GeSnO3 (Amm2) by GGA-PBE => volume per atom 13.8 Å^3/atom
ordered Ge0.25Si0.75O2 (P321), ordered, space group P321, 50% unlike pairs by r²SCAN => formation enthalpy -2.71 eV per atom
Cu6AlSn (Pmm2), +3% [001] uniaxial strain, lateral dimensions fixed by SevenNet-0 (machine-learned potential) => E_strain 4.852 meV per atom, longitudinal stress in uniaxial tension (+) or compression (−) 3.719 GPa
Fe2PtNi (Pmmm), +3% equibiaxial strain in (001) by r²SCAN => DOS near EF (about ±0.2 eV) 0.606 states/eV per atom, average electron speed at the Fermi level 4.469 10⁵ m/s, spin polarisation of the electronic states near the Fermi level -59.05 %, maximum site-projected spin moment 3.241 Bohr magnetons